{"compound": "Pd6CuAu", "space_group": "#10", "method": "r²SCAN", "density of states within about 0.2 eV of the Fermi level [states/eV per atom]": 1.416}